Computed values

cubic sodium antimonide (No. 225) (+1% [001] uniaxial strain) was studied in HSE, where its theoretical band-gap energy equals 1.1 eV. When unstrained Na3Sb (α, P63/mmc) is measured, the band gap is 1.1 eV. Within SevenNet-l3i5 (machine-learned potential), Tl3SO4F (No. 215) is found to have a compression modulus of 28 GPa. Fe2Ga2S5 (No. 164) (+1.2% [11-20] uniaxial strain) was studied in PBEsol+DMFT (remark: not the ground state), where its long-time d-shell moment in the paramagnet (maximum over sites) equals 3.770 μ_B and its largest instantaneous d-shell moment m_inst equals 3.806 μ_B. CaIr2SiPb (I4mm) was studied in HSE12s, where its lowest zone-center optical phonon frequency (negative if imaginary) equals 103.3 cm-1. Within HSE, Co4Cu5 (No. 139) is found to have a net magnetic moment μ of 0.9 Bohr magnetons per atom. Within WC, Pd2FeAu (No. 123) (remark: doubtful) is found to have a Fermi-surface average of vF of 4.641 10⁵ m/s. Rb2SrMgSb2 (P-4m2) was studied in r²SCAN (remark: doubtful), where its hole effective mass (harmonic mean over directions) equals 2.405 mₑ. Within HSE, Rh5InAl4 (No. 123) is found to have a theoretical band-gap energy of 0.0 eV. TiW2 (No. 164) was studied in HSE (remark: doubtful: it includes the strain energy of another functional's geometry), where its E_form equals 0.0 eV per atom. Within optB88-vdW, Mg3Sn3S2Se4 (No. 164) (remark: doubtful: it includes the strain energy of another functional's geometry) is found to have an E_form of -1.0 eV per atom. Within MVS, LuWN3 (R3c) is found to have an electron effective mass m* of 0.57 mₑ. Within r²SCAN, NaPdO6Br (No. 149) is found to have a theoretical smallest valence-to-conduction band gap at the same k-point of 1.994 eV.